## CrB-type CaSi in Cmcm, at 6 GPa
GGA-PBEsol results
longest distance from Ca to its first shell of neighbours: 3.771 Å
change in volume: -8.453 %